DFT results

Crystal, Space group, Functional, ΔH_f [eV atom⁻¹]
Ta2NbVC4, Pmmn, r²SCAN, -0.61